1. a Si dangling bond (backed by two O and one Ge) near the interface of SiO2 on Ge(001), 1.1 Å into the amorphous SiO2 from interface 2, total charge 0, reaction: Si• + HCl → Si-Cl + H: RPBE (remark: one path at one site in one model; not checked against measurements) activation barrier in the forward direction 0.32 eV
2. regular oxygen atom near the interface of amorphous SiO2 on β-phase Ga2O3(-201), 5.7 Å into the amorphous SiO2 from interface 1, total charge +1, reaction: O-H → H on another O, sought towards the channel's middle: HSE06 (remark: one path at one site in one model; not checked against measurements) activation barrier in the forward direction 1.16 eV, reverse activation energy 0.96 eV, energy of reaction (final minus initial state) 0.19 eV
3. a Si dangling bond (backed by three O) near the interface of SiO2 on the polar faces of 4H-SiC, 4.6 Å into the amorphous SiO2 from interface 1, the Si face, (0001), of 4H-SiC against SiO2, total charge 0, reaction: Si• + H2S → Si-SH + H: HISS (remark: one path at one site in one model; an end point may not be fully relaxed; the path dips below its start; not checked against measurements) activation barrier in the forward direction 0.35 eV, energy of reaction (final minus initial state) 0.19 eV
4. near-interface Ga dangling bond with three N back-bonds at Al2SiO5/GaN(0001), 0.9 Å into the GaN from interface 1, the Ga face, (0001), of GaN against Al2SiO5, total charge 0, reaction: among the atoms of Ga• + H2, a step that breaks H-H and forms Ga-H: r2SCAN (remark: one path at one site in one model; a more direct path may be much lower; not checked against measurements) activation barrier in the forward direction 0.61 eV
5. As dangling bond, one As, one Ga and one In backbond, near the Al2O3/In0.5Ga0.5As(001) interface with As-terminated In0.5Ga0.5As, 1.3 Å into the In0.5Ga0.5As from interface 1, the upper As-terminated (001) face of In0.5Ga0.5As against Al2O3, total charge 0, reaction: As-H + NH3 → As-NH2 + H2: r2SCAN (remark: one path at one site in one model; may include a change elsewhere in the stack; not checked against measurements) activation barrier in the forward direction 2.08 eV, reverse activation energy 0.98 eV, energy of reaction (final minus initial state) 1.10 eV
6. O3≡Ge• dangling bond near the GeO2/Ge(001) interface, 3.7 Å into the amorphous GeO2 from interface 2, total charge 0, reaction: Ge-H + HCl → Ge-Cl + H2: HISS (remark: one path at one site in one model; the reactants have a lower arrangement; not checked against measurements) activation barrier in the forward direction 2.69 eV, energy of reaction (final minus initial state) 0.38 eV
7. host Si-O bond close to the interface of an amorphous HfO2 film on amorphous SiO2, 1.3 Å into the amorphous SiO2 from interface 1, total charge 0, reaction: among the atoms of Si-O + NH3, a step that breaks Hf-O, Hf-O, Si-O, Si-N and N-H and forms Si-N and O-H: RPBE (remark: one path at one site in one model; a more direct path may be much lower; may include a change elsewhere in the stack; not checked against measurements) activation barrier in the forward direction 1.48 eV, reverse activation energy 1.06 eV
8. a regular Si-O bond near the interface of amorphous Al2O3 on amorphous SiO2, 0.4 Å into the amorphous Al2O3 from interface 1, total charge 0, reaction: Si-O + H2 → Si-H + H-O: HISS (remark: one path at one site in one model; more than one step, with one saddle converged; not checked against measurements) activation barrier in the forward direction 3.15 eV, reverse activation energy 2.37 eV
9. a Si dangling bond (backed by two Si and one O) near the interface of HfSiO4 on Si(001), 0.6 Å into the Si from interface 2, the lower (001) face of Si against HfSiO4, total charge 0, reaction: Si-Cl + H2O → Si-OH + HCl: r²SCAN+rVV10 (remark: one path at one site in one model; more than one step, with one saddle converged; not checked against measurements) activation barrier in the forward direction 1.57 eV, reverse activation energy 0.19 eV
10. O vacancy adjacent to the Si(001)/SiO2 interface in model 3, 0.9 Å into the Si from interface 1, total charge +1, reaction: Si-H-Si → Si-Si + H on a nearby anion: HSE06 (remark: one path at one site in one model; not checked against measurements) activation barrier in the forward direction 1.80 eV, reverse activation energy 1.07 eV, energy of reaction (final minus initial state) 0.73 eV
11. Ge2O≡Si• center near the interface of HfO2/SiO2 with Si0.75Ge0.25(001) coherently strained to Si, 0.4 Å into the Si0.75Ge0.25 from interface 4, the lower (001) face of Si0.75Ge0.25 against SiO2, total charge +1, reaction: Si-H → H in one of that atom's back bonds: HSE06 (remark: one path at one site in one model; a carrier stays in the bands, so the reacting atoms have another charge; this method missed its lab check) activation barrier in the forward direction 1.98 eV, reverse activation energy 0.13 eV, energy of reaction (final minus initial state) 1.85 eV
12. a Ge dangling bond (backed by three Si) near the interface of SiO2 on relaxed Si0.75Ge0.25(001), 0.5 Å into the Si0.75Ge0.25 from interface 2, total charge 0, reaction: Ge• + HF → Ge-F + H: RPBE (remark: one path at one site in one model; the released atom ends up bonded, not free; not checked against measurements) activation barrier in the forward direction 1.18 eV